{"formula": "CoPS", "sg": "Pmn2₁", "case": "uniaxially strained by +2% along [100]", "xc": "PET-OMat-S (machine-learned potential)", "softest optical mode frequency at q = 0 (negative if unstable) [cm⁻¹]": 186.8}
{"formula": "MoCo₃", "sg": "Pm3̄m", "xc": "r2SCAN+rVV10", "net magnetization [μB/atom]": 0.29}
{"formula": "BaPtGa", "sg": "P6₃/mmc", "case": "at the lattice parameters of SrPtGa", "xc": "PBEsol", "DOS within ~0.2 eV of E_F [states/eV per atom]": 0.601, "isotropically averaged Drude plasma energy [eV]": 4.921, "ħω_p,ab [eV]": 5.170, "ħω_p,c [eV]": 4.381, "mean ρ_0 × λ over crystal directions [10⁻¹⁶ Ω m²]": 13.04, "ρλ figure of merit for basal-plane transport [10⁻¹⁶ Ω m²]": 13.00}
{"formula": "InGa₂Al₃P₆", "sg": "P4̄m2", "case": "external pressure of 0.5 GPa", "xc": "PBEsol", "volume per atom [Å^3/atom]": 21.0}